First-principles data

With DFT-r2SCAN, we obtain for K₂Fe₂AlGaH₁₂ in C2 a ΔH_mix relative to KFeAlH₆ (P312) and KFeGaH₆ (P312) of -0.218 meV per atom.